Simulation summary

At the ωB97M-V//ωB97X-D3(BJ) level, the reactant complex of the gas-phase protolysis NbCl5 + CH3OH → Nb(CH3O)Cl4 + HCl (singlet) (remark: not checked against measurements) shows an enthalpy at 298 K relative to the separated reactants of -81.0 kJ/mol.
At the r2SCAN-D4//ωB97X-D3(BJ) level, the reactant complex of the gas-phase reaction Ru(chd)(CO)2 + Si(OH)(OSiH3)3 → RuH(OSi(OSiH3)3)(chd)(CO)2 (singlet; second reactant: a molecular model of a lone silanol; surface modeled: silica; chd: 1,3-cyclohexadiene) (remark: not checked against measurements) shows an enthalpy at 298 K relative to the separated reactants of -124.8 kJ/mol.
According to ωB97M-V//ωB97X-D3(BJ), the product-side complex on the gas-phase silylation pathway from WBr5 + Si2H6 to W(SiH3)Br4 + SiH3Br (multiplicity = 2) (remark: not checked against measurements; strong spin-orbit coupling is left out) has an enthalpy at 298 K relative to the separated reactants of -57.0 kJ/mol.
At the ωB97M-V//ωB97X-D3(BJ) level, the product complex of the gas-phase abstraction GaF3 + SiH3 → GaF2 + SiH3F (doublet) (remark: not checked against measurements) shows an enthalpy at 298 K relative to the separated reactants of -161.4 kJ/mol.
At the PW6B95-D3(BJ)//ωB97X-D3(BJ) level, the product complex of the gas-phase ligand exchange MoO2F2 + Zn(C2H5)2 → MoO2(C2H5)F + Zn(C2H5)F (singlet) (remark: not checked against measurements) shows an enthalpy at 298 K relative to the separated reactants of -94.8 kJ/mol.
At the PBE0-D3(BJ)//ωB97X-D3(BJ) level, the reactant complex of the gas-phase ligand exchange MoO2F2 + SiH3N(CH3)2 → MoO2(N(CH3)2)F + SiH3F (singlet) (remark: not checked against measurements) shows an enthalpy at 298 K relative to the separated reactants of -78.7 kJ/mol.
At the PBE0-D3(BJ)//ωB97X-D3(BJ) level, the product complex of the gas-phase reaction Si(CH3)2(N(CH3)2)2 + cyclo[NHSiH2NHSiH2] → Si(CH3)2(N(CH3)2)(cyclo[NSiH2NHSiH2]) + HN(CH3)2 (singlet; second reactant: a molecular model of a silazane ring of two Si; surface modeled: silicon nitride) (remark: not checked against measurements; a structure keeps a stray imaginary mode) shows an enthalpy at 298 K relative to the separated reactants of -72.9 kJ/mol.
At the ωB97M-V//ωB97X-D3(BJ) level, the reactant complex of the gas-phase reaction Mo(CO)5 + cyclo[NHSiH2NHSiH2] → MoH(cyclo[NSiH2NHSiH2])(CO)5 (singlet; second reactant: a molecular model of a silazane ring of two Si; surface modeled: silicon nitride) (remark: not checked against measurements; a structure keeps a stray imaginary mode) shows an enthalpy at 298 K relative to the separated reactants of -103.2 kJ/mol.
According to PBE0-D3(BJ)//ωB97X-D3(BJ), an intermediate complex in the ligand exchange IrCl(CO)$_3$ + BH$_3$ → IrH(CO)$_3$ + BH$_2$Cl in the gas phase (S = 0, new bonds formed and old bonds not yet broken) (remark: not checked against measurements) has an enthalpy at 298 K relative to the separated reactants of -98.1 kJ/mol.
According to PW6B95-D3(BJ)//ωB97X-D3(BJ), an intermediate complex in the ligand exchange CuCl + Al(C$_2$H$_5$)$_3$ → Cu(C$_2$H$_5$) + Al(C$_2$H$_5$)$_2$Cl in the gas phase (S = 0, new bonds formed and old bonds not yet broken) (remark: not checked against measurements) has an enthalpy at 298 K relative to the separated reactants of -163.2 kJ/mol.
According to PBE0-D3(BJ)//ωB97X-D3(BJ), the reactant complex of the gas-phase ligand exchange Ti(CH3)2Cp2 + AlH3 → TiH(CH3)Cp2 + AlH2(CH3) (calculated as a singlet) (remark: not checked against measurements) has an enthalpy at 298 K relative to the separated reactants of -57.0 kJ/mol.
At the PBE0-D3(BJ)//ωB97X-D3(BJ) level, the reactant complex of the gas-phase ligand exchange Mo(CH2CHCH2)Cp(CO)2 + Al(CH3)3 → Mo(CH2CHCH2)(CH3)(CO)2 + Al(CH3)2Cp (calculated as a singlet) (remark: not checked against measurements) shows an enthalpy at 298 K relative to the separated reactants of -49.6 kJ/mol.
According to PW6B95-D3(BJ)//ωB97X-D3(BJ), the reactant complex of the gas-phase ligand exchange Pt(acac)2 + Al(CH3)3 → Pt(acac)(CH3) + Al(acac)(CH3)2 (singlet; acac: acetylacetonate) (remark: not checked against measurements; a run didn't converge) has an enthalpy at 298 K relative to the separated reactants of -62.6 kJ/mol.
At the PW6B95-D3(BJ)//ωB97X-D3(BJ) level, the reactant complex of the gas-phase ligand exchange ZrF4 + AlH(CH3)2 → ZrHF3 + Al(CH3)2F (singlet) (remark: not checked against measurements) shows an enthalpy at 298 K relative to the separated reactants of -84.8 kJ/mol.
According to PW6B95-D3(BJ)//ωB97X-D3(BJ), the product complex of the gas-phase oxygen transfer WO2Cl2 + CO → WOCl2 + CO2 (calculated as a singlet) (remark: not checked against measurements; strong spin-orbit coupling is left out) has an enthalpy at 298 K relative to the separated reactants of 57.3 kJ/mol.
According to r2SCAN-D4//ωB97X-D3(BJ), the pre-reaction complex of the gas-phase ligand exchange IrF$_6$ + SiH$_3$N(CH$_3$)$_2$ → Ir(N(CH$_3$)$_2$)F$_5$ + SiH$_3$F (spin quartet) (remark: not checked against measurements; strong spin-orbit coupling is left out) has an enthalpy at 298 K relative to the separated reactants of -89.6 kJ/mol.